DFT-r2SCAN run on Mg3Sr4 (I4/mmm), (114) slab finished: surface formation energy = 0.49 J m⁻²